Simulation summary

Within Stillinger-Weber (force field), ordered Cd0.8Hg0.2Se (Imm2) is found to have a volume per atom of 27.8 A^3/atom.

Within PBEsol, ordered Ta0.5Nb0.5N (Pc) is found to have a volume per atom of 10.7 A^3/atom.

platinum nickel silicide (PtNiSi) (I-4m2) was studied in PET-OMat-S (machine-learned potential), where its volume per atom equals 14.1 A^3/atom.

SnGe (F-43m) was studied in PBEsol, where its volume per atom equals 28.8 A^3/atom.